Simulation summary

tetragonal MgPtPd₂ intermetallic (P4/mmm, No. 123) by rVV10 → N(E) within ~0.2 eV of EF 1.048 states/eV per atom, Fermi-surface average of vF 3.525 10⁵ m/s
orthorhombic VRh intermetallic (Cmmm, No. 65) by vdW-DF → N(E) within ~0.2 eV of EF 0.867 states/eV per atom, Fermi-surface average of vF 2.571 10⁵ m/s
orthorhombic OsOBr₂ (Immm, No. 71), lattice parameters set to OsOCl₂ values by HISS+SOC → N(E) within ~0.2 eV of EF 0.188 states/eV per atom, Fermi-surface average of vF 9.492 10⁵ m/s
monoclinic ordered Si₀.₅Ge₀.₃₇₅Sn₀.₁₂₅ (Cm, No. 8), ε_biax = -3% in the (001) plane by GFN1-xTB (tight binding) → N(E) within ~0.2 eV of EF 0.120 states/eV per atom, strain energy 15.19 meV per atom, mean in-plane stress σ∥ (positive = tensile) -3.247 GPa
rhombohedral GeIn₂Te₄ (R3m, No. 160) by r2SCAN+rVV10+SOC → N(E) within ~0.2 eV of EF 0.195 states/eV per atom
ScCu4Ga (Cmmm), on the lattice of YCu4Ga by HSE06 → N(E) within ~0.2 eV of EF 0.425 states/eV per atom
tetragonal WPtCd intermetallic (P4/nmm, No. 129) by rev-vdW-DF2 → N(E) within ~0.2 eV of EF 0.443 states/eV per atom
BaIr2As2 (I4/mmm) by HSE06 → N(E) within ~0.2 eV of EF 0.443 states/eV per atom